DFT results

Crystal  Symmetry  System  Theory  Remark  Result
NaLiCdO2  No. 156  -  r2SCAN  -  lattice parameter a 3.383 Å; c-axis lattice parameter 6.235 Å; crystallographic density D_x 4.686 g/cc; average nearest-neighbour interatomic distance 2.141 Å
Zr4C3O  No. 65  -  PET-OMAD-S (machine-learned potential)  -  minimum optical phonon frequency ω_min at the Γ point (imaginary modes negative) 170.5 cm^-1
barium stannate  No. 167  -  LDA  doubtful: it includes the strain energy of another functional's geometry  formation energy per atom -2.66 eV atom⁻¹
AuInTe2  No. 1  +0.8% biaxial strain in the (001) plane  r2SCAN  -  minimum optical phonon frequency ω_min at the Γ point (imaginary modes negative) 20.74 cm^-1
W2CuNi  No. 123  -  AM05  -  density of states N(E) averaged over approximately E_F ± 0.2 eV 1.029 states/eV per atom; avg. Fermi velocity v_F 3.244 10⁵ m/s
cobalt disilicide  No. 123  -  SCAN  -  calculated energy band gap 0.00 eV
BeZn3S4  No. 156  -  PET-OMAD-S+D3(BJ) (machine-learned potential)  -  formation energy per atom -0.91 eV atom⁻¹
TiTa4  No. 166  -2.4% biaxial strain in the (0001) plane  HISS  -  cell volume per atom 17.4 Å³ per atom